First-principles data

O3-NaTiS2 (R-3m), (11-20) surface, 10.4 Å film; HISS (remark: doubtful: it includes the strain energy of another functional's geometry); surface energy σ 0.25 J/m^2
Ir4Ni (R-3m), (10-11) surface, 9.3 Å film; MACE-MPA-0 (machine-learned potential); surface energy σ 2.69 J/m^2
NiCuLaGe2 (I-4m2), (100) surface, slab thickness = 8.3 Å; PBEsol; surface energy σ 1.48 J/m^2
SnNi2Tb2 (P4/mbm), (100) surface, slab thickness = 3.6 Å; r²SCAN; surface energy σ 1.23 J/m^2
Fe2TlSe2 (I4/mmm), (100) surface, 3.6 Å film; TM (remark: doubtful: it includes the strain energy of another functional's geometry); surface energy σ 0.77 J/m^2
NiWO4 (P2/c), (010) surface, 16.9 Å film; r²SCAN (remark: not the ground state); surface energy σ 1.11 J/m^2
MgAg8Sn2 (C2/m), (110) surface, 7.9 Å film; LDA (remark: doubtful: it includes the strain energy of another functional's geometry); surface energy σ 1.21 J/m^2
B19 IrW, (001) surface, slab thickness = 19.2 Å; PBEsol; surface energy σ 2.86 J/m^2